BiPd3 [I4/mmm, No. 139] was studied in r²SCAN, where its 400–700 nm absorption cross section per volume of a sphere in water in the small-particle limit equals 17 μm²/μm³ and its 700–1350 nm absorption cross section per volume of a sphere in water in the small-particle limit equals 4.8 μm²/μm³.
Ni7GdO12 [Im-3, No. 204] was studied in r²SCAN+U, where its log-log slope of magnetic moment versus volume equals 0.87 and its bulk modulus (K) equals 205 GPa.
C8H12ClNO2 [Cc, No. 9] was studied in r²SCAN+rVV10, where its avg. Bader vol. (C) equals 9.8 Å³, its avg. Bader vol. (H) equals 4.7 Å³, its avg. Bader vol. (O) equals 19.4 Å³, its avg. Bader vol. (N) equals 14.4 Å³ and its avg. Bader vol. (Cl) equals 35.5 Å³.
ordered GeTe0.5Se0.5 [R3m, No. 160] was studied in r²SCAN+rVV10, where its second-order elastic constant C11 equals 77.4 GPa, its second-order elastic constant C12 equals 31.0 GPa, its second-order elastic constant C13 equals 17.8 GPa, its second-order elastic constant C33 equals 28.9 GPa, its second-order elastic constant C44 equals 11.5 GPa and its second-order elastic constant C14 equals -3.4 GPa.
YScBiTe [R3m] was studied in r²SCAN+rVV10, where its local magnetic moment on Y equals 0.22 Bohr magnetons and its local magnetic moment on Sc equals 0.10 Bohr magnetons.
Within r²SCAN, ScPTe [Pnma, No. 62] is found to have a per-atom electron population of the occupied Te(5p) states of 4.5 and a DOS-weighted average of E − EF over occupied Te 5p states of -3.20 eV.
Within r²SCAN, GaRhCu2 [F-43m, No. 216] is found to have a distance between nearest copper atoms of 2.54 angstrom, a dNN(Cu–Ga) of 2.54 angstrom and a dNN(Cu–Rh) of 2.54 angstrom.
Within r²SCAN+rVV10, IrSnSe4 [C2/m, No. 12] is found to have a second-order elastic constant C11 of 54.0 GPa, a second-order elastic constant C12 of 27.2 GPa, a second-order elastic constant C13 of 20.9 GPa, a second-order elastic constant C22 of 118 GPa, a second-order elastic constant C23 of 43.3 GPa and a second-order elastic constant C33 of 135 GPa.
Within r²SCAN, In2La6Sb [P-62m, No. 189] is found to have a principal EFG component Vzz at the In site of 8.66 ×10²¹ V/m², an asymmetry parameter η of the In EFG tensor of 0.00, an abs(CQ) for In of 162 MHz, a position of the highest-frequency peak in the indium NQR spectrum of 26.9 MHz, a principal EFG component Vzz at the Sb site of -4.79 ×10²¹ V/m² and an asymmetry parameter η of the Sb EFG tensor of 0.00.
NbSnYb2O6 [C2/m, No. 12] was studied in r²SCAN, where its average net Bader charge per Yb atom equals 1.92 e, its average net Bader charge per Sn atom equals 1.39 e, its average net Bader charge per Nb atom equals 2.83 e and its average net Bader charge per O atom equals -1.34 e.
Within r²SCAN, IrGaO4 [P2_1/c, No. 14] is found to have an average net Bader charge per Ga atom of 2.03 e, an average net Bader charge per Ir atom of 2.09 e and an average net Bader charge per O atom of -1.03 e.
Within r²SCAN, Pt6Co3La14 [P3m1, No. 156] is found to have an avg. Bader vol. (La) of 25.4 Å³, an avg. Bader vol. (Co) of 26.1 Å³ and an avg. Bader vol. (Pt) of 34.1 Å³.
CoTiGe [P-62m, No. 189] was studied in r²SCAN (remark: metallic, and in good metals electrons carry most of the heat), where its ratio of bulk to shear moduli (K/G) equals 1.96, its compressional wave velocity equals 6.23 km/s, its vt equals 3.44 km/s, its average elastic wave velocity vm equals 3.83 km/s, its Debye temp. equals 477 K and its amorphous limit of the lattice thermal conductivity equals 1.3 W m-1 K-1.
InFeLa4 [Immm, No. 71] was studied in r²SCAN, where its principal EFG component Vzz at the Fe site equals -2.21 ×10²¹ V/m², its asymmetry parameter η of the Fe EFG tensor equals 0.86, its principal EFG component Vzz at the In site equals -3.35 ×10²¹ V/m², its asymmetry parameter η of the In EFG tensor equals 0.12, its abs(CQ) for In equals 62.6 MHz and its position of the highest-frequency peak in the indium NQR spectrum equals 10.4 MHz.
Within r²SCAN, Al2Ga2Mg7 [C2/m, No. 12] is found to have a R at λ = 450 nm of 83 %, a R at λ = 550 nm of 83 %, a R at λ = 633 nm of 83 % and a R at λ = 650 nm of 83 %.
Within r²SCAN+rVV10, ZnKAs [P-6m2, No. 187] is found to have an incompressibility of 38 GPa.